Computed values

amorphous-phase ZrF₄, reaction Zr* + F* + CH4(g) → Zr(CH3)* + HF(g) at a top Zr atom (originally bonded to 6 F), 1.39 nm² supercell / RPBE//r²SCAN+rVV10 (remark: not checked against measurements; one site of one small amorphous model) / ΔE_rxn for the ligand-uptake step 2.35 eV
amorphous-phase HfF₄, reaction Hf* + F* + SiCl4(g) → HfCl* + SiFCl3(g) at a top Hf atom (originally bonded to 6 F), 1.39 nm² supercell / ωB97M-V//r²SCAN+rVV10 (remark: not checked against measurements; one site of one small amorphous model) / ΔE_rxn for the ligand-uptake step -0.35 eV
α-AlF₃(11-20), reaction AlH2* + F* + SiH4(g) → AlH3* + SiH3F(g) at a top Al atom (originally bonded to 5 F), 1.39 nm² supercell / rev-vdW-DF2//r²SCAN+rVV10 (remark: not checked against measurements; a state may be metastable) / ΔE_rxn for the ligand-uptake step 1.03 eV
fivefold site on the (01-12) surface of GaF₃, reaction GaI2* + F* + HI(g) → GaI3* + HF(g) at a top Ga atom (originally bonded to 5 F), 2.01 nm² supercell / r²SCAN+rVV10 (remark: not checked against measurements; a state may be metastable) / ΔE_rxn for the ligand-uptake step 0.86 eV
bixbyite-structure In₂O₃(111) fluorinated to 3.4 F per nm², reaction InBr2* + F* + HBr(g) → InBr3* + HF(g) at a top In atom (originally bonded to 3 O and 3 F), 1.78 nm² supercell / r²SCAN+rVV10 (remark: not checked against measurements; a state may be metastable) / ΔE_rxn for the ligand-uptake step -0.39 eV
fluorinated (0001)-oriented alpha-phase Al₂O₃, fluorine areal density 15.3×10¹⁴ cm⁻², reaction Al* + F* + HCl(g) → AlCl* + HF(g) at a top Al atom (originally bonded to 3 O and 3 F), 1.37 nm² supercell / ωB97M-V//r²SCAN+rVV10 (remark: not checked against measurements) / ΔE_rxn for the ligand-uptake step 1.07 eV
chlorinated m-HfO₂(-111), Cl areal density 9.2 × 10¹⁴ cm⁻², reaction Hf(NMe2)* + Cl* + HNMe2(g) → Hf(NMe2)2* + HCl(g) at a top Hf atom (originally bonded to 4 O and 3 Cl), 1.31 nm² supercell / HSE06-D3(BJ)//r²SCAN+rVV10 (remark: not checked against measurements; includes the strain of a crowded layer; may include a rearrangement of the surface) / ΔE_rxn for the ligand-uptake step 0.90 eV
bare monoclinic HfO2(-111), reaction Hf(OCH3)2* + CH3OH(g) → Hf(OCH3)3* + H* (on O) at a top Hf atom (originally bonded to 6 O), 1.31 nm² cell / RPBE//r²SCAN+rVV10 (remark: not checked against measurements; a state may be metastable) / ΔE_rxn for the ligand-uptake step -0.10 eV
ScF3(100) at its fivefold site, reaction Sc* + F* + H(Me2amd)(g) → Sc(Me2amd)* + HF(g) (Me2amd = N,N'-dimethylacetamidinate) at a top Sc atom (originally bonded to 5 F), 1.62 nm² cell / rev-vdW-DF2//r²SCAN+rVV10 (remark: not checked against measurements) / ΔE_rxn for the ligand-uptake step -0.08 eV
(100)-oriented HfF₄ surface, reaction Hf(NMe2)* + F* + HNMe2(g) → Hf(NMe2)2* + HF(g) at a top Hf atom (originally bonded to 6 F), 1.52 nm² supercell / ωB97M-V//r²SCAN+rVV10 (remark: not checked against measurements; a state may be metastable) / ΔE_rxn for the ligand-uptake step 0.92 eV
SnF4(001), reaction Sn(CH3)2* + F* + CH4(g) → Sn(CH3)3* + HF(g) at a top Sn atom (originally bonded to 6 F), 1.65 nm² cell / RPBE//r²SCAN+rVV10 (remark: not checked against measurements; a state may be metastable) / ΔE_rxn for the ligand-uptake step -0.03 eV
(10-14)-oriented NiCl₂ surface, reaction Ni* + Cl* + NH3(g) → Ni(NH2)* + HCl(g) at a top Ni atom (originally bonded to 5 Cl), 1.44 nm² supercell / HSE06-D3(BJ)//r²SCAN+rVV10 (remark: not checked against measurements) / ΔE_rxn for the ligand-uptake step 0.73 eV
InF3(01-12), reaction In(acac)* + F* + Hacac(g) → In(acac)2* + HF(g) at a top In atom (originally bonded to 6 F), 1.17 nm² cell / r²SCAN+rVV10 (remark: not checked against measurements; a state may be metastable; crowded by its periodic images) / ΔE_rxn for the ligand-uptake step 0.08 eV
(0001)-oriented LaF₃ surface, reaction La(C2H5)2* + F* + C2H6(g) → La(C2H5)3* + HF(g) at a top La atom (originally bonded to 9 F), 1.33 nm² supercell / r²SCAN+rVV10 (remark: not checked against measurements; a state may be metastable) / ΔE_rxn for the ligand-uptake step 4.48 eV
(10-14)-oriented CoCl₂ surface, reaction CoH* + Cl* + H2(g) → CoH2* + HCl(g) at a top Co atom (originally bonded to 5 Cl), 1.49 nm² supercell / HSE06-D3(BJ)//r²SCAN+rVV10 (remark: not checked against measurements; a state may be metastable; another spin state is close in energy; includes a rearrangement of the surface) / ΔE_rxn for the ligand-uptake step 2.31 eV
fluorinated wurtzite ZnO(10-10), with 11.9 F per nm², reaction ZnI* + F* + SiI4(g) → ZnI2* + SiFI3(g) at a top Zn atom (originally bonded to 4 F and 1 O), 1.34 nm² cell / rev-vdW-DF2//r²SCAN+rVV10 (remark: not checked against measurements; a state may be metastable; the surface is metastable, as it has a lower form) / ΔE_rxn for the ligand-uptake step -1.06 eV